First-principles data

crystal & space group & case & theory & remark & result \\
\hline
Ba/Ta co-doped tetragonal HfO$_2$ (P42/nmc) with 6.25% Ba and 12.5% Ta on the cation sites & - & stress-free, Hf$_{26}$Ta$_4$Ba$_2$O$_{64}$ SQS supercell, one configuration & r2SCAN & the same calculation in r2SCAN+rVV10 missed its lab check; the tetragonal cell is distorted, and is tetragonal only on average & total energy difference with respect to the polar Pca2_1 polymorph 15.9 meV per formula unit \\
unsaturated bond on a Si atom bonded to three other Si atoms, close to the interface of Al$_2$O$_3$ on Si(001) & - & 0.5 Å into the Si from interface 2, the lower (001) face of Si against Al2O3, total charge 0, reaction: Si• + NH3 → Si-NH2 + H & r2SCAN & one path at one site in one model; the bonds that change differ from those named; not checked against measurements & energy at the top of the minimum-energy path relative to the unreacted neutral dangling bond and isolated NH$_3$ 0.54 eV \\
reaction Ti(HN(CH3)2)(N(CH3)2)(NH2)(Cp)* → Ti(N(CH3)2)(NH2)(Cp)* + HN(CH3)2* on N/Ti-terminated TiN(100) & - & - & rev-vdW-DF2 & this method missed its lab check & activation barrier relative to the adsorbed reactant 0.33 eV \\
regular Si-Si bond with added 2 Cl near the interface of SiO$_2$ on Si(001) (model 2) & - & d$_{int}$ = 1.9 Å (in Si, from interface #1) & HSE06 & one site in one model; one charge is only metastable; the defect moves or rebonds away from this site; its rebonding leaves an atom further out short of a bond; its depth differs with its charge; this method missed its lab check & E(+2/0) − E$_V$, with E$_V$ of Si -0.42 eV; E(+1/0) − E$_V$, with E$_V$ of Si -0.55 eV \\
amorphous In-Ga-Zn oxide (In:Ga:Zn = 1:4:1) & - & Ga atom (bonded to 5 O at 1.86 to 2.09 Å), defect-free, quenched sample 8 & r2SCAN with semicore states & such values missed their lab check; a learned potential made the glass & ⁷¹Ga QCC (C_Q) 16.1 MHz \\
Al on Si's site with added H near the interface of nitrided SiO2 on 4H-SiC(11-20) & - & 2.1 Å deep in the 4H-SiC, measured from interface 1 & r2SCAN & one site in one model; a metastable level in HSE06; the passivant doesn't stay bonded at the defect; its depth differs with its charge; the same calculation in HSE06 missed its lab check & trap energy E$_T$ − E$_V$ for the -1/-2 transition, with E$_V$ of 4H-SiC 1.84 eV \\
an O vacancy in amorphous In-Mg-Zn oxide (In:Mg:Zn = 3:1:2) & - & mean over sites & r2SCAN + transition-state theory & a learned potential made the glass; not checked against measurements & base-10 logarithm of the transition-state-theory rate (per second) for the lowest-barrier vacancy hop, q = +2, 100 °C 3.1; base-10 logarithm of the transition-state-theory rate (per second) for the lowest-barrier vacancy hop, q = +2, 250 °C 6.0; base-10 logarithm of the transition-state-theory rate (per second) for the lowest-barrier vacancy hop, q = +2, 400 °C 7.6 \\
Si(100)-(2×1), with one H on each dimer atom & - & band of the scissor of CH2 bonded to two C (mixed with the antisymmetric deformation of CH3 bonded to O; one mode per cell) at the reacting site after the step Si-H* + Si(nPr)(OMe)3 → Si-Si(nPr)(OMe)2* + MeOH, 1.2 nm² cell & rev-vdW-DF2 & not checked against measurements; the product may have lower forms & out-of-plane IR intensity per cell 0.6 km/mol \\
MgZnO$_2$ (Pmc21) with 6.25% of the Zn sites occupied by In (1.3×10²¹ cm⁻³) & - & non-SOC calculation, ordered alloy host at its undoped r2SCAN lattice constants, periodic neutral impurity array & TASK on r2SCAN geometries & not checked against measurements & free-electron count per dopant 1 \\
TaAl$_3$ & I4/mmm & cleavage along the (110) plane, D022 structure, asymmetric cut, Al and Ta+Al terminations, interplanar spacing 1.36 Å & r2SCAN & not checked against measurements & relaxed cleavage energy (sum over both faces, 1×1 cell) 4.25 J/m2 \\
free-OH-terminated a-SiO$_2$, reconstructed, then dosed with HCl at 2.8 nm⁻² & - & recoil ejection of H2O from the surface, kick to the intact H$_2$O along the outward normal, no covalent anchoring, O sitting 0.83 Å lower than the highest atom, cell area 1.45 nm², 0 K & r2SCAN+rVV10 on r2SCAN geometries & not checked against measurements; a learned potential made the glass & frozen-fragment dissociation energy for loss of neutral H$_2$O 1.10 eV \\
amorphous Ga-Zn-O with Ga:Zn = 1:1 & - & O atom (of a hydroxyl; neighbours Ga at 1.88 Å (which has 5 O), Zn at 2.02 Å (4 O); H at 0.994 Å; 0.99 Å from the defect) at interstitial H (charge +1; as a hydroxyl; nearest metals Zn at 2.2 Å, Ga at 2.3 Å, Zn at 2.4 Å, Zn at 2.6 Å and Ga at 2.6 Å) & r2SCAN ΔSCF & a learned potential made the glass; without the cell's charged background, about 0.2 eV higher per unit of positive charge & ΔE$_B$(O 1s) with respect to the pristine-film O average 0.77 eV \\